NiCo5Pd2 (space group P3m1) (-3% equibiaxial strain in (0001)) was studied in LDA, where its perpendicular strain ε_⊥ along the (0001) normal equals 2.212 %. theta-tantalum nitride (space group P-6m2) (-4.5% equibiaxial strain in (0001)) was studied in PBEsol, where its perpendicular strain ε_⊥ along the (0001) normal equals 1.944 %. Within PBEsol, zinc germanium nitride (space group R3m) (-0.8% equibiaxial strain in (0001)) is found to have a perpendicular strain ε_⊥ along the (0001) normal of 0.428 %. hcp La (space group P63/mmc) (+2% biaxial strain in the (0001) plane) was studied in LDA, where its perpendicular strain ε_⊥ along the (0001) normal equals -1.882 %. Within PBEsol, Sc4InN5 (space group R-3m) (+3% biaxial strain in the (0001) plane) is found to have a perpendicular strain ε_⊥ along the (0001) normal of -1.477 %. ZnSiN2 (space group P3m1) (-1.2% biaxial strain in the (0001) plane) was studied in PBE, where its perpendicular strain ε_⊥ along the (0001) normal equals 0.505 %. Within PBEsol, Co3InPbS2 (space group R-3m) (-1.5% biaxial strain in the (0001) plane) is found to have a perpendicular strain ε_⊥ along the (0001) normal of 0.887 %. Within PBE, ordered Cd0.5Zn0.5Te (space group P3m1) (+0.75% equibiaxial strain in (0001)) is found to have a perpendicular strain ε_⊥ along the (0001) normal of -0.443 %. Within PBEsol, Co2AgCu (space group R3m) (-1% biaxial strain in the (0001) plane) is found to have a perpendicular strain ε_⊥ along the (0001) normal of 0.699 %. ordered AlP0.5As0.5 (space group R3m) (+2% equibiaxial strain in (0001)) was studied in PBEsol, where its perpendicular strain ε_⊥ along the (0001) normal equals -1.059 %. Within PBE, Na2SO (space group P31m) (+2% equibiaxial strain in (0001)) is found to have a perpendicular strain ε_⊥ along the (0001) normal of -0.852 %. Within PBE, R8 germanium (space group R-3) (+3% equibiaxial strain in (0001)) is found to have a perpendicular strain ε_⊥ along the (0001) normal of -1.741 %. selenium (space group P3121) (-1.5% equibiaxial strain in (0001)) was studied in PBE+D3(BJ), where its perpendicular strain ε_⊥ along the (0001) normal equals 0.848 %. Within PBE, ordered HgS0.5Se0.5 (space group P3m1) (-1.2% equibiaxial strain in (0001)) is found to have a perpendicular strain ε_⊥ along the (0001) normal of 0.987 %. Within PBEsol, magnesium germanium nitride (space group P3m1) (+2% equibiaxial strain in (0001)) is found to have a perpendicular strain ε_⊥ along the (0001) normal of -0.982 %. Within PBE+D3(BJ), TaTi3Se8 (space group P-3m1) (+3.6% equibiaxial strain in (0001)) is found to have a perpendicular strain ε_⊥ along the (0001) normal of -1.745 %. GaI3O9 (space group P63) (+3.6% biaxial strain in the (0001) plane) was studied in PBE, where its perpendicular strain ε_⊥ along the (0001) normal equals -3.872 %. ζ′-Ag2Ga (+1% equibiaxial strain in (0001)) was studied in PBE, where its perpendicular strain ε_⊥ along the (0001) normal equals -0.760 %. Within PBE, Ti2NbN3 (space group P-3m1) (-1.5% biaxial strain in the (0001) plane) is found to have a perpendicular strain ε_⊥ along the (0001) normal of 1.394 %. Within PBE, CdGeN2 (space group R3m) (+1% biaxial strain in the (0001) plane) is found to have a perpendicular strain ε_⊥ along the (0001) normal of -0.572 %. In2GaAl5N8 (space group P3m1) (+1.6% equibiaxial strain in (0001)) was studied in PBE, where its perpendicular strain ε_⊥ along the (0001) normal equals -0.877 %. InGa2P3 (space group P3m1) (+1% equibiaxial strain in (0001)) was studied in PBEsol, where its perpendicular strain ε_⊥ along the (0001) normal equals -0.498 %. Al2NP (space group P3m1) (-0.5% equibiaxial strain in (0001)) was studied in PBEsol, where its perpendicular strain ε_⊥ along the (0001) normal equals 0.273 %. palladium thiophosphate (space group P-3m1) (-0.5% equibiaxial strain in (0001)) was studied in PBE+D3(BJ), where its perpendicular strain ε_⊥ along the (0001) normal equals 0.376 %.